cubic PbS(110) on cubic NbRuSb(110), coincidence cell 3; r2SCAN+rVV10; work of interfacial separation: 2.04 J m-2; shortest distance across the interface: 2.40 Å; interface dipole Δ: -0.338 eV
titanium carbosilicide MAX phase; r²SCAN; shear elastic modulus: 148 GPa; Young modulus: 354 GPa [measured: shear modulus 144 GPa (polycrystal, 298 K, resonant ultrasound spectroscopy), Young's modulus 326 GPa]